With r²SCAN, of the electrons alone, we obtain for LiTe2Cl3 [#12] a Δn of 0.707 and a refr. index of 2.519.

Calculations on MnZrN2 [P2/c] with r2SCAN yield a bulk modulus K of 189 GPa.

Calculations on barium monosilicide [#63] with r²SCAN+rVV10, from the Fermi surface yield a mean plasma energy ħω_p of 1.78 eV.

With r²SCAN+rVV10, we obtain for MgBaSe2 [#36] a lowest optical phonon frequency at Γ of 39 cm^-1, a maximum zone-center phonon frequency with LO-TO splitting of 352 cm^-1 and a mean infrared-active phonon frequency of 107 cm^-1.

Calculations on ZnCdSi2As4 [#121] with r²SCAN+rVV10 yield a net spin moment of 0.00 μB per atom.

With r2SCAN, we obtain for half-Heusler CoHfSb a cell volume per atom of 18.3 Å^3/atom.

Calculations on AlCuSi2As4 [#7] with r2SCAN yield a calculated band gap Eg of 0.25 eV.

With r²SCAN, of the electrons alone, at long wavelengths, we obtain for SbAsTe2I2 [#156] a Δn of 1.058 and a refr. index of 3.817.